First-principles data

GGA-PBE gives the BeZnSe2(110) surface in I-42d (5.8 Å thick film) an E_surf of 0.4 J/m². GGA-PBE gives the (11-20) surface of Zn2STe in R3m (6.1 Å film) (remark: doubtful: it includes the strain energy of another functional's geometry) an E_surf of 0.3 J/m². SevenNet-0 (machine-learned potential) predicts that the AlB2(11-20) surface in P6/mmm (9.0 Å thick film) has an E_surf of 1.4 J/m². GGA-PBE predicts that the TlBiSSe(100) surface in C2/m (22.6 Å thick film) has an E_surf of 0.1 J/m².